First-principles data

According to DFT (PBEsol), the band of the rock of CH3 bonded to N (the 3rd highest in wavenumber of 4 such; 4 modes per cell) at the reacting site after the step N-H* + HfCp(NMe2)3 → N-Hf(C5H5)(NMe2)2* + HNMe2 on β-Si₃N₄(0001) with 6.0 NH₂/nm² and 6.0 NH/nm² (1.5 nm² cell) (remark: not checked against measurements; the product may have lower forms) has an infrared intensity per cell for polarization perpendicular to the surface of 0.5 km/mol.

At the DFT (PBEsol) level, the band of the antisymmetric Hf-O stretch of O bonded to three Hf (mixed with the skeletal bend at Hf bonded to seven O; one mode per cell) at the reacting site after the step HfCl4 → HfCl3* + Cl* on bare m-HfO₂(1̄11) (1.3 nm² cell) (remark: not checked against measurements; the product may have lower forms) shows an infrared intensity per cell for polarization perpendicular to the surface of 75 km/mol.

At the r2SCAN+rVV10 level, the band of the rock of CH3 bonded to Si (mixed with the bend of OH bonded to two Al; the 2nd highest in wavenumber of 3 such; 2 modes per cell) at the reacting site after the step O-H* + SiMe3Cl → O-SiMe3* + HCl on hydroxylated α-Al₂O₃(0001) surface with 15.3 bridging OH groups per nm² (1.4 nm² cell) (remark: not checked against measurements; the product may have lower forms) shows an infrared intensity per cell for polarization perpendicular to the surface of 10 km/mol.

At the DFT (PBEsol) level, the band of the Si-O stretch of OH bonded to Hf and Si (mixed with the motion of the slab's own bonds; one mode per cell) at the reacting site after the step O-H* + Hf(OMe)4 → O-Hf(OMe)3* + MeOH on α-cristobalite SiO₂(101) surface with 4.9 single silanol groups per nm² (1.6 nm² cell) (remark: not checked against measurements; the product may have lower forms) shows an infrared intensity per cell for polarization perpendicular to the surface of 48 km/mol.

According to DFT (PBEsol), the band of the Al-N stretch of NH2 bonded to Al (mixed with the motion of the slab's own bonds; one mode per cell) at the reacting site after the step N-H* + MoO2Cl2 → N-MoO2Cl* + HCl on saturated AlN(101̄0) with one Al–NH₂ bond per topmost Al and one N–H bond per topmost N (0.9 nm² cell) (remark: not checked against measurements; the product may have lower forms; rough, from few k-points) has a total in-plane IR intensity per cell (both components added) of 25 km/mol.

At the r2SCAN+rVV10 level, the band of the Si-H stretch of SiH bonded to three Si (3 modes per cell) at the reacting site before the step N-H* + HfCl4 → N-HfCl3* + HCl on dimerized Si(100)-(2×1) slab with one Si–NH₂ and one Si–H bond per dimer (all Si–NH₂ on the same side of the row) (1.2 nm² cell) (remark: not checked against measurements; this method's intensities are noisy on Si and Ge, and weak ones by twofold or more) shows an infrared intensity per cell for polarization perpendicular to the surface of 66 km/mol.

At the rev-vdW-DF2 level, the band of the Ge-O stretch of O bonded to Ge and Hf (mixed with the Hf-O stretch of O bonded to Ge and Hf; motion of the slab's own bonds; the lower in wavenumber of 2 such; one mode per cell) at the reacting site after the step O-H* + Hf(NMe2)4 → O-Hf(NMe2)3* + HNMe2 on dimerized Ge(100)-(2×1) slab with one Ge–OH and one Ge–H bond per dimer (all Ge–OH on the same side of the row) (1.3 nm² cell) (remark: not checked against measurements; the product may have lower forms) shows an infrared intensity per cell for polarization perpendicular to the surface of 8.7 km/mol.

At the DFT (PBEsol) level, the band of the antisymmetric C-H stretch of CH2 bonded to C and S (mixed with the antisymmetric C-H stretch of CH3 bonded to C; one mode per cell) at the reacting site after the step EtSH → SEt* + H* (EtSH dissociates at a bond to H) on bare Ru(0001) (1.0 nm² cell) (remark: not checked against measurements; the product may have lower forms) shows an infrared intensity per cell for polarization perpendicular to the surface of 0.0 km/mol.